First-principles data

[HSE06] an N vacancy with added 2 H near the interface of Al2SiO5 on GaN(0001), 1.5 Å into the GaN from interface 1, the Ga face, (0001), of GaN against Al2SiO5 (remark: one site in one model; the defect moves or rebonds away from this site; includes a wider rearrangement of the stack; the passivant doesn't stay bonded at the defect; an unsure charge correction; not checked against measurements): Eb relative to 2 isolated H atoms (Eb > 0 if bound), EF at the valence band maximum of GaN = 6.39 eV